formula, symmetry, case, functional, remark, result
MoCo3Pt4, I4/mmm, -, LAK, -, formation energy from the elements -0.22 eV atom⁻¹
ordered Sr0.5Ca0.5Pt3Ga2, P6/mmm, -, r²SCAN, doubtful, density of electronic states g(E) within roughly 0.4 eV on either side of the Fermi level 0.231 states/eV per atom
Na2SnMoN4 (sodium tin molybdenum nitride), I-4, -, GGA-PBEsol, -, lowest zone-centre optic mode frequency (negative when imaginary) 141.1 1/cm; ε_∞ (isotropic average) 5.724; n_∞ (orientational average) 2.393
ZrS2O6, P-3m1, on the lattice of ZrSe2O6, rev-vdW-DF2, -, computed bandgap 3.08 eV
WZrS2Se2, P3m1, -, GFN1-xTB (tight binding), doubtful: it relaxed to a cell whose proportions differ from the given one's by over 8%, density of electronic states g(E) within roughly 0.2 eV on either side of the Fermi level 0.722 states/eV per atom
ordered Zn0.75Hg0.25S0.75Te0.125Se0.125, Imm2, "+1.6% biaxial strain parallel to (001), zero out-of-plane strain", HSE, -, mean nearest-neighbour distance 2.420 Å; shortest Te–neighbor distance in the first coordination shell 2.617 Å; maximum distance from Te to its first-shell neighbors 2.628 Å
C4H9N7, P2_1/m, at p = 4 GPa, PBEsol+D3, -, computed lowest direct bandgap 4.565 eV
C26H10F2N4S2, P-1, at 2 GPa, r2SCAN+D3(BJ), doubtful: the cell isn't fully relaxed, electron effective mass 0.96 mₑ
ordered BaHf0.5Zr0.5F6, C222, (100) in-plane biaxial strain of +1.5%, HSE, -, maximum distance from Zr to its first-shell neighbors 2.228 Å; relative change in the (100) interplanar spacing -0.636 %
W3TiSe8, P-6m2, -, LDA, doubtful: it includes the strain energy of another functional's geometry, formation energy from the elements -0.69 eV atom⁻¹
Ni-In-Cu-Bi compound Ni5InCu4Bi2, Cm, -, MACE-MPA-0 (machine-learned potential), -, polycrystalline shear modulus in the Voigt-Reuss-Hill approximation 32.23 GPa; modulus of elasticity (Hill average) 88.13 GPa; VRH Poisson's ratio 0.367; longitudinal wave velocity of the polycrystalline aggregate 3.847 km/s; S-wave velocity of the polycrystalline material 1.763 km/s; Debye temperature Θ_D from the average sound velocity 243.0 K
ordered Rb0.5K0.5HSO3, P1, -, GGA-PBEsol, -, cell volume per atom 14.2 Å^3/atom